Computed values

r2SCAN gives monoclinic lithium ruthenate (Li2RuO3) [C2/m] (remark: the magnetic order is undecided) a largest site-resolved magnetic moment of 1.19 μ_B, a magnetization of 0.44 T, a magnitude of the spin polarisation of the Fermi-level density of states of 100 % and a ferromagnetic stabilization energy relative to the lowest competing magnetic order of 1 meV per magnetic atom. r²SCANh gives monoclinic Ag2CuRuO4 [P2/m] (remark: the magnetic order is undecided) a largest site-resolved magnetic moment of 1.16 μ_B, a magnetization of 0.00 T and a ferromagnetic stabilization energy relative to the lowest competing magnetic order of -64 meV per magnetic atom. r2SCAN predicts that VCo2Ni [R-3m] has a largest site-resolved magnetic moment of 1.13 μ_B, a magnetization of 0.30 T and a magnitude of the spin polarisation of the Fermi-level density of states of 37 %. As measured, Lu6Mn23 (Fm-3m) has a saturation moment per atom of 0.317 μB. r2SCAN gives cubic Lu6Mn23 [Fm-3m] a largest site-resolved magnetic moment of 3.75 μ_B, a magnetization of 0.82 T and a magnitude of the spin polarisation of the Fermi-level density of states of 64 %. r²SCAN+U predicts that triclinic CrHf2O6 [P-1] has a largest site-resolved magnetic moment of 1.87 μ_B, a magnetization of 0.24 T and a ferromagnetic stabilization energy relative to the lowest competing magnetic order of 1 meV per magnetic atom. r2SCAN predicts that orthorhombic Ca2NbO4 [Pbam] has a largest site-resolved magnetic moment of 0.41 μ_B, a magnetization of 0.00 T and a ferromagnetic stabilization energy relative to the lowest competing magnetic order of -30 meV per magnetic atom. In the lab, ZrZn2 (Fd-3m) shows a saturation magnetisation of 0.04 T. r2SCAN gives hexagonal ZrZn2 [P63/mmc] a largest site-resolved magnetic moment of 0.71 μ_B, a magnetization of 0.26 T and a ferromagnetic stabilization energy relative to the lowest competing magnetic order of 46 meV per magnetic atom. r2SCAN predicts that orthorhombic Sc3Al2B2 [Cmmm] has a largest site-resolved magnetic moment of 0.18 μ_B, a magnetization of 0.00 T, a magnitude of the spin polarisation of the Fermi-level density of states of 0.00 % and a ferromagnetic stabilization energy relative to the lowest competing magnetic order of -6 meV per magnetic atom. r²SCAN+rVV10 predicts that trigonal EuCd2I6 [P-31m] (remark: the magnetic order is undecided) has a largest site-resolved magnetic moment of 6.92 μ_B, a magnetization of 0.23 T and a ferromagnetic stabilization energy relative to the lowest competing magnetic order of 0.0 meV per magnetic atom. r2SCAN gives MnFe5Ge3 [P-31m] (remark: the magnetic order is undecided) a largest site-resolved magnetic moment of 3.43 μ_B, a magnetization of 1.16 T, a magnitude of the spin polarisation of the Fermi-level density of states of 43 % and a ferromagnetic stabilization energy relative to the lowest competing magnetic order of -18 meV per magnetic atom. r2SCAN gives orthorhombic VFe2B4 [Immm] a largest site-resolved magnetic moment of 2.15 μ_B, a magnetization of 0.00 T, a magnitude of the spin polarisation of the Fermi-level density of states of 0.00 % and a ferromagnetic stabilization energy relative to the lowest competing magnetic order of -21 meV per magnetic atom. r2SCAN gives tetragonal MoZn2Ga [P4/mmm] (remark: the magnetic order is undecided) a largest site-resolved magnetic moment of 0.47 μ_B, a magnetization of 0.11 T, a magnitude of the spin polarisation of the Fermi-level density of states of 51 % and a ferromagnetic stabilization energy relative to the lowest competing magnetic order of 0.0 meV per magnetic atom.